formula  symmetry  system  method  result
Mo13As2  I4/mmm  -  r2SCAN  density 9.83 g/cm³; energy above competing phases 81 meV/atom; cohesive energy 5.28 eV/atom; states at Fermi level 0.55 per eV per atom
CsIrGa4Sb2  P4/mmm, tetragonal  face: (0 0 1)  a learned potential, on slabs that it relaxed and DFT didn't  mean surface energy of the equilibrium shape, from slabs that a learned potential relaxed and DFT didn't 0.58 J/m²; share of the equilibrium shape on its main form of face, from slabs that a learned potential relaxed and DFT didn't 36 %; flatness of the equilibrium shape, from slabs that a learned potential relaxed and DFT didn't 1.92; elongation of the equilibrium shape, from slabs that a learned potential relaxed and DFT didn't 1; sphericity of the equilibrium shape, from slabs that a learned potential relaxed and DFT didn't 0.88; share of the equilibrium shape on {001}, from slabs that a learned potential relaxed and DFT didn't 36 %